crystal & space group & functional & ρλ along the worst axis [×10⁻¹⁶ Ω m²] \\
\hline
tetragonal Ti$_5$TaIn$_4$ & P4/mmm & r2SCAN & 46.9 \\
trigonal LaGaSn & P3m1 & r2SCAN & 374 \\
tetragonal La$_2$Rh$_4$PdGe$_3$ & P-4m2 & r2SCAN & 44.7 \\
tetragonal Ti$_4$Ni$_{15}$Sb & P4/mmm & r2SCAN & 365 \\
monoclinic Ti$_6$C$_2$O$_2$N & C2/m & r2SCAN & 23.5 \\
orthorhombic IrInGa$_2$ & Cmcm & r2SCAN & 35.9 \\
Ca3RhN3 & Cmcm & r2SCAN & 341 \\
orthorhombic Zr$_6$RuRh$_5$ & Cmmm & r2SCAN & 9.99 \\